Calculated properties

B migration along the Si⁰-Si¹⁺-O path at the Si(110)/SiO₂ interface in the +1 charge state (model E, entry 47, Si-Si bond length 2.34 Å, Si-O-Si bond angle 145°) was studied in HSE06 hybrid DFT, where its formation energy (references: atom in bulk crystalline Si, host with the same charge) equals 1.98 eV, its reaction energy of the hop equals -2.20 eV and its migration energy barrier equals 0.223 eV.